{"formula": "ordered Hf0.5Ti0.5Ni2", "sg": "F-43m, cubic", "xc": "r2SCAN", "imaginary part of the interband dielectric function at 3 eV": 15, "imaginary part of the interband dielectric function at 5 eV": 6.5}
{"formula": "Ti6VIr5", "sg": "Cmmm", "xc": "r2SCAN", "average partial charge on titanium by Bader partitioning [e]": 1.44, "average partial charge on vanadium by Bader partitioning [e]": 0.14, "average partial charge on iridium by Bader partitioning [e]": -1.76}
{"formula": "CN", "sg": "Pnnm", "xc": "HSE06", "calculated direct band gap [eV]": 6.07, "calculated band gap with SOC [eV]": 5.22}
{"formula": "Mn3(AsO4)2", "sg": "P21/c", "xc": "HSE06", "calculated direct band gap [eV]": 3.49}